Formula & Case & Theory & Remark & Thermochemical threshold at 0 K [eV] \\
\hline
gas-phase DEA reaction GeOBr + e⁻ → GeO + Br⁻ & - & PBE0-D3(BJ)//ωB97X-D3(BJ) & not checked against measurements & -2.14 \\
gas-phase ion-pair dissociation e⁻ + InH3 → InH2⁺ + H⁻ + e⁻ & - & B2GP-PLYP-D3(BJ)//ωB97X-D3(BJ) & not checked against measurements & 9.09 \\
gas-phase DEA reaction HNSi + e⁻ → SiN + H⁻ & parent molecule: iminosilylene & PBE0-D3(BJ)//ωB97X-D3(BJ) & not checked against measurements & 4.74 \\
the gas-phase dissociative ionization e⁻ + MoI → Mo⁺ + I + 2 e⁻ & - & r2SCAN-D4//ωB97X-D3(BJ) & not checked against measurements; includes a large, rough spin-orbit shift & 10.02 \\
gas-phase ion-pair formation e⁻ + Cu(nacnac)(NH3) → Cu(NH3)⁺ + nacnac⁻ + e⁻ & nacnac: N,N'-dimethyl-2,4-pentanediiminato & ωB97M-V//ωB97X-D3(BJ) & not checked against measurements & 7.71 \\
gas-phase dissociative electron attachment e⁻ + PH2(NMe2) → PH(NMe2) + H⁻ & - & r2SCAN-D4//ωB97X-D3(BJ) & not checked against measurements & 2.30 \\
gas-phase electron-impact dissociative ionization e + TeBr(NH2) → TeBr⁺ + NH2 + 2e & - & ωB97M-V//ωB97X-D3(BJ) & not checked against measurements & 10.99 \\
Br-loss channel forming IrCl2Br⁻ in DEA to gaseous IrCl2Br2 & - & B2GP-PLYP-D3(BJ)//ωB97X-D3(BJ) & not checked against measurements; a ground state's spin is unsure & -1.43 \\
gas-phase dissociative electron attachment e⁻ + GaMe2(OCH2CF3) → GaMe2 + OCH2CF3⁻ & - & ωB97M-V//ωB97X-D3(BJ) & not checked against measurements & 1.83 \\
gas-phase dissociative electron attachment e⁻ + Fe(C4H6)(CO) → Fe(CO)⁻ + 1,3-C4H6 & ligand: butadiene & r2SCAN-D4//ωB97X-D3(BJ) & not checked against measurements & 1.73 \\
gas-phase ion-pair formation e⁻ + HfF4(thf) → HfF4⁻ + THF⁺ + e⁻ & thf: tetrahydrofuran & PBE0-D3(BJ)//ωB97X-D3(BJ) & not checked against measurements & 9.60 \\
O-loss channel forming ClF⁻ in DEA to gaseous ClOF & - & PBE0-D3(BJ)//ωB97X-D3(BJ) & not checked against measurements & -0.70 \\
gas-phase dissociative electron attachment e⁻ + InH2(OSiMe3) → InH2 + OSiMe3⁻ & - & ωB97M-V//ωB97X-D3(BJ) & not checked against measurements & 1.22 \\
the gas-phase dissociative electron attachment e⁻ + AlF3(OMe2) → AlF3⁻ + Me2O & - & ωB97M-V//ωB97X-D3(BJ) & not checked against measurements & 0.68 \\
the gas-phase dissociative electron attachment e⁻ + ZnMe(CH2SiMe3) → Zn(CH2SiMe3)⁻ + CH3 & - & ωB97M-V//ωB97X-D3(BJ) & not checked against measurements & 2.07 \\
gas-phase ion-pair formation e⁻ + Mo(iPr)Cl5 → MoCl5⁻ + iPr⁺ + e⁻ & - & B2GP-PLYP-D3(BJ)//ωB97X-D3(BJ) & not checked against measurements & 4.04 \\